{"compound": "Lu-doped polar orthorhombic ZrO₂ (Pca2₁) with Lu on 6.25% of cation sites and charge-compensating vacancies on 1.56% of O sites", "system": "uniform switching through the tetragonal structure, (001) film, ε_biax = -2%, one quasirandom Zr₃₀Lu₂O₆₃ cell", "method": "r2SCAN+rVV10", "remark": "not checked against measurements", "switching barrier [meV per formula unit]": 31.1, "energy of the reversed state relative to the start, with the dopants left in place [meV per formula unit]": 10.3, "spontaneous polarization (half the charge switched along c) [μC/cm²]": 54.7}
{"compound": "wurtzite AlN with Y on 8.33% of the cation sites, with the dopants filling adjacent basal planes in turn", "system": "stress-free, Al44Y4N48 cell, lowest unconstrained path found for polarization reversal in 48 formula units", "method": "r2SCAN+rVV10", "remark": "not checked against measurements", "switching barrier [meV per formula unit]": 82.8}